{"compound": "amorphous oxide with a metal composition of In:Ga:Zn = 4:1:1", "system": "O atom (bonded to 1 In, 1 Ga and 2 Zn; 3.78 Å from the defect) at interstitial H (charge -1; as H on metal; nearest metals Ga at 1.6 Å, Zn at 1.8 Å, In at 2.5 Å, Zn at 2.7 Å and Ga at 3.1 Å)", "method": "HSE06 on r2SCAN geometries", "remark": "such values missed their lab check; a learned potential made the glass; usually not the lowest form at this charge; includes a lasting rearrangement of the glass", "¹⁷O QCC (C_Q) [MHz]": -3.34}
{"compound": "amorphous indium-zinc oxide (5:1 In:Zn)", "system": "O atom (bonded to 3 In and 1 Zn; 3.41 Å from the defect) at an O vacancy (charge 0; the missing O was bonded to 3 In; nearest metals In at 1.5 Å, In at 1.9 Å, In at 2.7 Å, In at 2.8 Å and Zn at 2.9 Å)", "method": "r2SCAN", "remark": "such values missed their lab check; a learned potential made the glass", "¹⁷O QCC (C_Q) [MHz]": 2.13, "quadrupolar asymmetry parameter ηQ": 0.76}